First-principles data

crystal, system, method, remark, binding energy (positive if bound) relative to 2 separate atoms of interstitial H 2.8 Å into the amorphous SiO2 (Fermi level at the CBM of orthorhombic Hf0.5Zr0.5O2) [eV]
O vacancy with 2 H atoms added near the interface between orthorhombic Hf0.5Zr0.5O2(100) and amorphous SiO2, 0.6 Å into the amorphous SiO2 from interface 1, r²SCAN, one site in one model; not checked against measurements, -0.56